* C₅H₁₃O₃P (P2₁/c), under 1 GPa: rMS-RPBEl calculated electronic band gap 5.85 eV
* Mo₄AlGeC₂ (P6̄m2), (101̄0) in-plane biaxial strain of -2.4%: DFT-PBEsol calculated electronic band gap 0.00 eV
* CoAg (R3̄m), (0001) in-plane biaxial strain of -0.8%: hybrid DFT (HSE06) calculated electronic band gap 0.00 eV
* PSeCl (P21/m), on the lattice of AsSeCl: HSE06+D3(BJ) calculated electronic band gap 1.13 eV
* YPd4Cu2In (R-3m): hybrid DFT (HSE06) calculated electronic band gap 0.00 eV
* Pt3Ni4Cu (I4/mmm), at 10 GPa: HISS calculated electronic band gap 0.00 eV
* ordered Si₀.₇₅Ge₀.₂₅C (Amm2), under 6 GPa: hybrid DFT (HSE06) calculated electronic band gap 2.83 eV
* TeOBr₄ (I4/m): B3PW91 calculated electronic band gap 1.31 eV
* Pt2Au3 (R-3m), at 4 GPa: DFT-PBEsol calculated electronic band gap 0.00 eV
* Sn₆N₆TeS₂ (P3̄1m): DFT (r2SCAN) calculated electronic band gap 0.00 eV
* La₂Pt₃Ag₃ (Amm2): DFT-PBEsol calculated electronic band gap 0.00 eV
* Ti5Ga6 (Cmmm): BEEF-vdW calculated electronic band gap 0.00 eV
* Li2SiSe3 (Cmc21): hybrid DFT (HSE06) calculated electronic band gap 3.32 eV
* TiNbSe₂Te₂ (P3m1): hybrid DFT (HSE06) calculated electronic band gap 0.00 eV
* Ti₄CoAl₃ (Cm), (001) in-plane biaxial strain of -0.5%: DFT-PBEsol calculated electronic band gap 0.00 eV
* C₈H₁₈N₂Se₄ (C2/m): HSE12s calculated electronic band gap 2.28 eV